Calculated properties

In0.5625Ga0.4375As0.5625Sb0.4375/Al0.9375Ga0.0625As0.0625Sb0.9375 on InAs(110) by HSE06 + SOC → CBO (Al<sub>0.9375</sub>Ga<sub>0.0625</sub>As<sub>0.0625</sub>Sb<sub>0.9375</sub> relative to In<sub>0.5625</sub>Ga<sub>0.4375</sub>As<sub>0.5625</sub>Sb<sub>0.4375</sub>) 1.016 eV, VBO (In<sub>0.5625</sub>Ga<sub>0.4375</sub>As<sub>0.5625</sub>Sb<sub>0.4375</sub> relative to Al<sub>0.9375</sub>Ga<sub>0.0625</sub>As<sub>0.0625</sub>Sb<sub>0.9375</sub>) 0.124 eV, computed band gap of In<sub>0.5625</sub>Ga<sub>0.4375</sub>As<sub>0.5625</sub>Sb<sub>0.4375</sub> 0.265 eV, computed band gap of Al<sub>0.9375</sub>Ga<sub>0.0625</sub>As<sub>0.0625</sub>Sb<sub>0.9375</sub> 1.406 eV
Pm-3m MgAu (110) on Fd-3m Co<sub>3</sub>O<sub>4</sub> (110) by r²SCAN+rVV10 → minimum interfacial distance 1.91 angstrom, interface dipole -1.07 eV